Simulation summary

Compound, Space group, System, Theory, Electronic DOS in a window of about ±0.4 eV centered on the Fermi energy [states/eV per atom]
barium palladium silicide BaPdSi3, "I4mm, tetragonal", "Sn dopant on a Si site (5-fold site), substituted fraction x = 1/15", r2SCAN, 0.325